Simulation summary

| Formula | Symmetry | Case | Method | Remark | Result |
|---|---|---|---|---|---|
| gas-phase dissociative ionization e⁻ + SbH2(SiMe3) → SbH(SiMe3) + H⁺ + 2 e⁻ | - | - | r2SCAN-D4//ωB97X-D3(BJ) | not checked against measurements | thermochemical threshold energy at 0 K 16.32 eV |
| tetragonal hafnium silicide Hf₂Si | I4/mcm, tetragonal | off-stoichiometric, +0.2 at.% Hf | PBEsol + transition-state theory with r2SCAN vibrations | the same calculation in r2SCAN missed its lab check on diffusion in compounds; a lower path may exist | Arrhenius activation energy at 300 °C of the net-transport (not tracer) diffusivity of Hf (along c) 2.43 eV; log10 of the net-transport (not tracer) diffusivity of Hf in cm²/s at 100 °C (along c) -36.4; log10 of the net-transport (not tracer) diffusivity of Hf in cm²/s at 300 °C (along c) -24.9; log10 of the net-transport (not tracer) diffusivity of Hf in cm²/s at 400 °C (along c) -21.7 |